DFT results

formula  space group  functional  result
Ag3TiF7  R3m  r2SCAN  √⟨u_c²⟩ of Ag at 298 K 0.110 Å; root-mean-square displacement of silver perpendicular to the c axis at 298 K 0.127 Å; √⟨u_c²⟩ of Ti at 298 K 0.089 Å; root-mean-square displacement of titanium perpendicular to the c axis at 298 K 0.096 Å; √⟨u_c²⟩ of F at 298 K 0.123 Å; root-mean-square displacement of fluorine perpendicular to the c axis at 298 K 0.139 Å
B3 Ca4 Lu1 O10  #8  r2SCAN  square root of the a-axis mean-square displacement of Ca at 298 K 0.086 Å; square root of the b-axis mean-square displacement of Ca at 298 K 0.106 Å; √⟨u_c²⟩ of Ca at 298 K 0.084 Å; square root of the a-axis mean-square displacement of Lu at 298 K 0.068 Å; square root of the b-axis mean-square displacement of Lu at 298 K 0.088 Å; √⟨u_c²⟩ of Lu at 298 K 0.067 Å
FeIn2PuO8  Cmmm  r2SCAN+U  square root of the a-axis mean-square displacement of Pu at 298 K 0.053 Å; square root of the b-axis mean-square displacement of Pu at 298 K 0.062 Å; √⟨u_c²⟩ of Pu at 298 K 0.051 Å; square root of the a-axis mean-square displacement of O at 298 K 0.085 Å; square root of the b-axis mean-square displacement of O at 298 K 0.098 Å; √⟨u_c²⟩ of O at 298 K 0.083 Å
Br3 Ca1 Rb1  #62  r2SCAN+rVV10  square root of the a-axis mean-square displacement of Br at 298 K 0.174 Å; square root of the b-axis mean-square displacement of Br at 298 K 0.175 Å; √⟨u_c²⟩ of Br at 298 K 0.182 Å
As2 La1 P3  #11  r2SCAN  square root of the a-axis mean-square displacement of P at 298 K 0.100 Å; square root of the b-axis mean-square displacement of P at 298 K 0.090 Å; √⟨u_c²⟩ of P at 298 K 0.095 Å
MnPO3F·2H2O  #2  r2SCAN+U+rVV10  square root of the a-axis mean-square displacement of P at 298 K 0.089 Å; square root of the b-axis mean-square displacement of P at 298 K 0.089 Å; √⟨u_c²⟩ of P at 298 K 0.104 Å; square root of the a-axis mean-square displacement of O at 298 K 0.123 Å; square root of the b-axis mean-square displacement of O at 298 K 0.111 Å; √⟨u_c²⟩ of O at 298 K 0.139 Å
B2 Cs2 La1 Li1 O6  #57  r2SCAN  square root of the a-axis mean-square displacement of O at 298 K 0.104 Å; square root of the b-axis mean-square displacement of O at 298 K 0.128 Å; √⟨u_c²⟩ of O at 298 K 0.131 Å
Gd2 O5 Si1  #14  r2SCAN  square root of the a-axis mean-square displacement of Gd at 298 K 0.069 Å; square root of the b-axis mean-square displacement of Gd at 298 K 0.072 Å; √⟨u_c²⟩ of Gd at 298 K 0.064 Å; square root of the a-axis mean-square displacement of Si at 298 K 0.061 Å; square root of the b-axis mean-square displacement of Si at 298 K 0.069 Å; √⟨u_c²⟩ of Si at 298 K 0.065 Å
Au1 Cl1 F3 P1  #62  r2SCAN+rVV10  square root of the a-axis mean-square displacement of Au at 298 K 0.153 Å; square root of the b-axis mean-square displacement of Au at 298 K 0.161 Å; √⟨u_c²⟩ of Au at 298 K 0.165 Å; square root of the a-axis mean-square displacement of P at 298 K 0.150 Å; square root of the b-axis mean-square displacement of P at 298 K 0.169 Å; √⟨u_c²⟩ of P at 298 K 0.151 Å
olivine-type Mn2SnSe4  -  r2SCAN+rVV10  square root of the a-axis mean-square displacement of Mn at 298 K 0.129 Å; square root of the b-axis mean-square displacement of Mn at 298 K 0.132 Å; √⟨u_c²⟩ of Mn at 298 K 0.125 Å; square root of the a-axis mean-square displacement of Sn at 298 K 0.113 Å; square root of the b-axis mean-square displacement of Sn at 298 K 0.113 Å; √⟨u_c²⟩ of Sn at 298 K 0.089 Å
B2 C1 Rh2 Y1  #139  r2SCAN  √⟨u_c²⟩ of C at 298 K 0.069 Å; root-mean-square displacement of carbon perpendicular to the c axis at 298 K 0.084 Å
Na2Mn(SO4)2·2H2O  P21/c  r2SCAN+U  square root of the a-axis mean-square displacement of Na at 298 K 0.140 Å; square root of the b-axis mean-square displacement of Na at 298 K 0.176 Å; √⟨u_c²⟩ of Na at 298 K 0.159 Å; square root of the a-axis mean-square displacement of Mn at 298 K 0.109 Å; square root of the b-axis mean-square displacement of Mn at 298 K 0.112 Å; √⟨u_c²⟩ of Mn at 298 K 0.105 Å
Al1 Fe1 O6 Y2  #14  r2SCAN+U  square root of the a-axis mean-square displacement of Y at 298 K 0.066 Å; square root of the b-axis mean-square displacement of Y at 298 K 0.061 Å; √⟨u_c²⟩ of Y at 298 K 0.066 Å; square root of the a-axis mean-square displacement of Fe at 298 K 0.060 Å; square root of the b-axis mean-square displacement of Fe at 298 K 0.061 Å; √⟨u_c²⟩ of Fe at 298 K 0.058 Å
CaNbO3  Pnma  r2SCAN  square root of the a-axis mean-square displacement of Ca at 298 K 0.086 Å; square root of the b-axis mean-square displacement of Ca at 298 K 0.093 Å; √⟨u_c²⟩ of Ca at 298 K 0.091 Å; square root of the a-axis mean-square displacement of Nb at 298 K 0.055 Å; square root of the b-axis mean-square displacement of Nb at 298 K 0.052 Å; √⟨u_c²⟩ of Nb at 298 K 0.055 Å
Ag1 In1 Se4 Si1  #82  r2SCAN+rVV10  √⟨u_c²⟩ of Ag at 298 K 0.162 Å; root-mean-square displacement of silver perpendicular to the c axis at 298 K 0.175 Å; √⟨u_c²⟩ of In at 298 K 0.129 Å; root-mean-square displacement of indium perpendicular to the c axis at 298 K 0.121 Å; √⟨u_c²⟩ of Si at 298 K 0.109 Å; root-mean-square displacement of silicon perpendicular to the c axis at 298 K 0.117 Å
K2 S3 Te1  #14  r2SCAN+rVV10  square root of the a-axis mean-square displacement of S at 298 K 0.163 Å; square root of the b-axis mean-square displacement of S at 298 K 0.172 Å; √⟨u_c²⟩ of S at 298 K 0.149 Å
Bi1 S2 Sc4  #63  r2SCAN  square root of the a-axis mean-square displacement of Sc at 298 K 0.087 Å; square root of the b-axis mean-square displacement of Sc at 298 K 0.091 Å; √⟨u_c²⟩ of Sc at 298 K 0.104 Å; square root of the a-axis mean-square displacement of Bi at 298 K 0.073 Å; square root of the b-axis mean-square displacement of Bi at 298 K 0.091 Å; √⟨u_c²⟩ of Bi at 298 K 0.093 Å
Cu1 O10 U3  #2  r2SCAN  square root of the a-axis mean-square displacement of O at 298 K 0.106 Å; square root of the b-axis mean-square displacement of O at 298 K 0.107 Å; √⟨u_c²⟩ of O at 298 K 0.103 Å
As1 Cr1 O6 Ti1  #163  r2SCAN+U  √⟨u_c²⟩ of O at 298 K 0.066 Å; root-mean-square displacement of oxygen perpendicular to the c axis at 298 K 0.063 Å
AuIn3O6  P-1  r2SCAN  square root of the a-axis mean-square displacement of O at 298 K 0.080 Å; square root of the b-axis mean-square displacement of O at 298 K 0.074 Å; √⟨u_c²⟩ of O at 298 K 0.080 Å
β-MoGe2  -  r2SCAN  √⟨u_c²⟩ of Mo at 298 K 0.053 Å; root-mean-square displacement of molybdenum perpendicular to the c axis at 298 K 0.052 Å; √⟨u_c²⟩ of Ge at 298 K 0.059 Å; root-mean-square displacement of germanium perpendicular to the c axis at 298 K 0.064 Å
alumotantite (AlTaO4)  -  r2SCAN  square root of the a-axis mean-square displacement of O at 298 K 0.064 Å; square root of the b-axis mean-square displacement of O at 298 K 0.062 Å; √⟨u_c²⟩ of O at 298 K 0.062 Å
Br2 Nb1 S2  #2  r2SCAN+rVV10  square root of the a-axis mean-square displacement of Br at 298 K 0.110 Å; square root of the b-axis mean-square displacement of Br at 298 K 0.109 Å; √⟨u_c²⟩ of Br at 298 K 0.124 Å
Mg1 Se2 Zn1  #31  r2SCAN+rVV10  square root of the a-axis mean-square displacement of Mg at 298 K 0.126 Å; square root of the b-axis mean-square displacement of Mg at 298 K 0.122 Å; √⟨u_c²⟩ of Mg at 298 K 0.130 Å; square root of the a-axis mean-square displacement of Zn at 298 K 0.122 Å; square root of the b-axis mean-square displacement of Zn at 298 K 0.125 Å; √⟨u_c²⟩ of Zn at 298 K 0.121 Å
Fe1 Ga1 La2 O6  #14  r2SCAN+U  square root of the a-axis mean-square displacement of La at 298 K 0.070 Å; square root of the b-axis mean-square displacement of La at 298 K 0.074 Å; √⟨u_c²⟩ of La at 298 K 0.070 Å; square root of the a-axis mean-square displacement of Fe at 298 K 0.061 Å; square root of the b-axis mean-square displacement of Fe at 298 K 0.062 Å; √⟨u_c²⟩ of Fe at 298 K 0.062 Å
alpha-rhombohedral B  -  r2SCAN  √⟨u_c²⟩ of B at 298 K 0.055 Å; root-mean-square displacement of boron perpendicular to the c axis at 298 K 0.058 Å
Hf1 Mg1 O6 W1  #102  r2SCAN  √⟨u_c²⟩ of O at 298 K 0.070 Å; root-mean-square displacement of oxygen perpendicular to the c axis at 298 K 0.077 Å
C1 N6 Si4 Y2  #14  r2SCAN  square root of the a-axis mean-square displacement of Y at 298 K 0.070 Å; square root of the b-axis mean-square displacement of Y at 298 K 0.081 Å; √⟨u_c²⟩ of Y at 298 K 0.065 Å; square root of the a-axis mean-square displacement of Si at 298 K 0.053 Å; square root of the b-axis mean-square displacement of Si at 298 K 0.057 Å; √⟨u_c²⟩ of Si at 298 K 0.053 Å
Sc1 Sr1 Te4 Y1  #10  r2SCAN+rVV10  square root of the a-axis mean-square displacement of Sc at 298 K 0.097 Å; square root of the b-axis mean-square displacement of Sc at 298 K 0.100 Å; √⟨u_c²⟩ of Sc at 298 K 0.108 Å; square root of the a-axis mean-square displacement of Te at 298 K 0.100 Å; square root of the b-axis mean-square displacement of Te at 298 K 0.101 Å; √⟨u_c²⟩ of Te at 298 K 0.106 Å
Bi8 K2 Se13  #12  r2SCAN+rVV10  square root of the a-axis mean-square displacement of Se at 298 K 0.116 Å; square root of the b-axis mean-square displacement of Se at 298 K 0.104 Å; √⟨u_c²⟩ of Se at 298 K 0.113 Å
Li2 Mn1 O8 S2  #14  r2SCAN+U  square root of the a-axis mean-square displacement of S at 298 K 0.084 Å; square root of the b-axis mean-square displacement of S at 298 K 0.084 Å; √⟨u_c²⟩ of S at 298 K 0.090 Å; square root of the a-axis mean-square displacement of O at 298 K 0.117 Å; square root of the b-axis mean-square displacement of O at 298 K 0.110 Å; √⟨u_c²⟩ of O at 298 K 0.117 Å
B2 Cr2 Ni1  #71  r2SCAN  square root of the a-axis mean-square displacement of Cr at 298 K 0.054 Å; square root of the b-axis mean-square displacement of Cr at 298 K 0.056 Å; √⟨u_c²⟩ of Cr at 298 K 0.052 Å; square root of the a-axis mean-square displacement of Ni at 298 K 0.063 Å; square root of the b-axis mean-square displacement of Ni at 298 K 0.052 Å; √⟨u_c²⟩ of Ni at 298 K 0.056 Å